## c-boron nitride, As substituting for B, defect charge +1, spin magnetic moment 1 μB
r2SCAN + T-matrix results
remark: not checked against measurements; the defect's scattering is probably a little low; a charged defect's resonance can depend on the cell's size; leaves out scattering by the defect's spin or reorientation
lowest phonon scattering resonance frequency (sharp or broad) from phase-shift analysis: 7.8 THz

## zinc-blende GeSi (space group F-43m, No. 216), Br substituting for Ge, ordered structure, +1 charge state
PBEsol (partly with r2SCAN force constants) + T-matrix results
remark: not checked against measurements; rough, as its electronic state depends on the k-points; the real, disordered material conducts heat much less well
lowest phonon scattering resonance frequency (sharp or broad) from phase-shift analysis: 1.7 THz

## 4H-SiC (space group P63mc), Nb on C's site, 4H polytype, quasi-cubic (k) C site, charge +2, 1 unpaired electron, Nb relaxed off the site
PBEsol (partly with r2SCAN force constants) + T-matrix results
remark: not checked against measurements; the defect's scattering is probably a little low; a charged defect's resonance can depend on the cell's size; leaves out scattering by the defect's spin or reorientation; from a small supercell, whose images affect the defect strongly
lowest phonon scattering resonance frequency (sharp or broad) from phase-shift analysis: 4.2 THz

## magnesium oxide (space group Fm-3m, No. 225), Cr substituting for Mg, charge q = 0, 2S = 4
r2SCAN + T-matrix results
remark: not checked against measurements; leaves out scattering by the defect's spin or reorientation
lowest phonon scattering resonance frequency (sharp or broad) from phase-shift analysis: 2.0 THz

## indium gallium zinc oxide (space group R3m, No. 160), N substituting for O, uncharged defect, 1 unpaired electron, oxygen position with 3 Ga and 1 Zn in the first shell, ordered lattice
PBEsol (partly with r2SCAN force constants) + T-matrix results
remark: not checked against measurements; leaves out scattering by the defect's spin or reorientation; the real, disordered material conducts heat much less well
lowest phonon scattering resonance frequency (sharp or broad) from phase-shift analysis: 2.9 THz

## β-gallium oxide (space group C2/m, No. 12), W substituting for Ga, Ga(oct) site, q = +2, 1 unpaired electron
HSE06 (partly with r2SCAN force constants) + T-matrix results
remark: not checked against measurements; the defect's scattering is probably a little low; a charged defect's resonance can depend on the cell's size; leaves out scattering by the defect's spin or reorientation
lowest phonon scattering resonance frequency (sharp or broad) from phase-shift analysis: 2.5 THz

## corundum (alumina), N interstitial, charge state -3
PBEsol (partly with r2SCAN force constants) + T-matrix results
remark: not checked against measurements; the defect's scattering is probably a little low; a charged defect's resonance can depend on the cell's size
lowest phonon scattering resonance frequency (sharp or broad) from phase-shift analysis: 5.3 THz

## m-hafnium oxide, O vacancy, oxygen position with coordination number 4, net defect charge +2
r2SCAN + T-matrix results
remark: not checked against measurements; the defect's scattering is probably a little low; a charged defect's resonance can depend on the cell's size; the host's anharmonic force constants fit less well than usual; a lower structure may have been missed; this charge state may not be the stable one
lowest phonon scattering resonance frequency (sharp or broad) from phase-shift analysis: 5.3 THz

## cubic indium oxide, Rh substituting for In, In site with S6 symmetry, neutral charge state
r2SCAN + T-matrix results
remark: not checked against measurements
lowest phonon scattering resonance frequency (sharp or broad) from phase-shift analysis: 4.6 THz

## wurtzite zinc oxide, F substituting for O, charge state +1
PBEsol (partly with r2SCAN force constants) + T-matrix results
remark: not checked against measurements; the defect's scattering is probably a little low; a charged defect's resonance can depend on the cell's size
lowest phonon scattering resonance frequency (sharp or broad) from phase-shift analysis: 5.4 THz

## zinc-blende gallium arsenide (space group F-43m, No. 216), C substituting for As, charge state -1
HSE06 (partly with r2SCAN force constants) + T-matrix results
remark: not checked against measurements; the defect's scattering is probably a little low; a charged defect's resonance can depend on the cell's size
lowest phonon scattering resonance frequency (sharp or broad) from phase-shift analysis: 3.5 THz

## rutile germanium dioxide (space group P42/mnm, No. 136), Sb substituting for Ge, charge state +1
HSE06 (partly with r2SCAN force constants) + T-matrix results
remark: not checked against measurements; the defect's scattering is probably a little low; a charged defect's resonance can depend on the cell's size
lowest phonon scattering resonance frequency (sharp or broad) from phase-shift analysis: 4.9 THz

## diamond (carbon), Fe interstitial, defect charge -1, spin magnetic moment 1 μB
r2SCAN + T-matrix results
remark: not checked against measurements; leaves out scattering by the defect's spin or reorientation; rough, as its spin state depends on the k-points
lowest phonon scattering resonance frequency (sharp or broad) from phase-shift analysis: 4.1 THz

## wurtzite gallium nitride (space group P63mc, No. 186), Cu substituting for Ga, defect charge -1, spin magnetic moment 1 μB
PBEsol (partly with r2SCAN force constants) + T-matrix results
remark: not checked against measurements; the defect's scattering is probably a little low; a charged defect's resonance can depend on the cell's size; leaves out scattering by the defect's spin or reorientation; sensitive to a small gap between the defect's levels
lowest phonon scattering resonance frequency (sharp or broad) from phase-shift analysis: 1.7 THz

## 3C-gallium phosphide, H substituting for P, defect charge +2, H relaxes away from the ideal site
PBEsol (partly with r2SCAN force constants) + T-matrix results
remark: not checked against measurements; the defect's scattering is probably a little low; a charged defect's resonance can depend on the cell's size; rough, as an atom is too loosely held to be harmonic
lowest phonon scattering resonance frequency (sharp or broad) from phase-shift analysis: 1.7 THz

## zinc-blende aluminum phosphide (space group F-43m, No. 216), P vacancy, charge state +3
HSE06 (partly with r2SCAN force constants) + T-matrix results
remark: not checked against measurements; the defect's scattering is probably a little low; a charged defect's resonance can depend on the cell's size; a lower structure may have been missed; this charge state may not be the stable one
lowest phonon scattering resonance frequency (sharp or broad) from phase-shift analysis: 4.3 THz

## zinc telluride (space group F-43m, No. 216), Al substituting for Zn, charge state +1
r2SCAN + T-matrix results
remark: not checked against measurements; the defect's scattering is probably a little low; a charged defect's resonance can depend on the cell's size
lowest phonon scattering resonance frequency (sharp or broad) from phase-shift analysis: 2.4 THz

## cubic BAs (space group F-43m), H on As's site, neutral, H relaxed off the site
r2SCAN + T-matrix results
remark: not checked against measurements
lowest phonon scattering resonance frequency (sharp or broad) from phase-shift analysis: 7.8 THz

## zinc-blende indium phosphide (space group F-43m, No. 216), I substituting for P, charge state +2
r2SCAN + T-matrix results
remark: not checked against measurements; the defect's scattering is probably a little low; a charged defect's resonance can depend on the cell's size
lowest phonon scattering resonance frequency (sharp or broad) from phase-shift analysis: 3.1 THz

## c-silicon, Pb on a lattice site, zero net charge
HSE06 (partly with r2SCAN force constants) + T-matrix results
remark: not checked against measurements
lowest phonon scattering resonance frequency (sharp or broad) from phase-shift analysis: 2.0 THz

## monoclinic zirconia, C substituting for O, threefold-coordinated O site, -2 charge state
HSE06 (partly with r2SCAN force constants) + T-matrix results
remark: not checked against measurements; the defect's scattering is probably a little low; a charged defect's resonance can depend on the cell's size; the host's anharmonic force constants fit less well than usual
lowest phonon scattering resonance frequency (sharp or broad) from phase-shift analysis: 2.9 THz

## zinc-blende aluminum arsenide (space group F-43m, No. 216), H interstitial, charge state +1
PBEsol (partly with r2SCAN force constants) + T-matrix results
remark: not checked against measurements; the defect's scattering is probably a little low; a charged defect's resonance can depend on the cell's size; rough, as an atom is too loosely held to be harmonic
lowest phonon scattering resonance frequency (sharp or broad) from phase-shift analysis: 0.62 THz

## zinc-blende ZnSe (space group F-43m, No. 216), H interstitial, charge state +1
HSE06 (partly with r2SCAN force constants) + T-matrix results
remark: not checked against measurements; the defect's scattering is probably a little low; a charged defect's resonance can depend on the cell's size; rough, as an atom is too loosely held to be harmonic
lowest phonon scattering resonance frequency (sharp or broad) from phase-shift analysis: 1.4 THz

## diamond-cubic Ge (space group Fd-3m), Cr on Ge's site, neutral, 2 unpaired electrons
HSE06 (partly with r2SCAN force constants) + T-matrix results
remark: not checked against measurements; leaves out scattering by the defect's spin or reorientation; from a small supercell, whose images affect the defect strongly
lowest phonon scattering resonance frequency (sharp or broad) from phase-shift analysis: 1.9 THz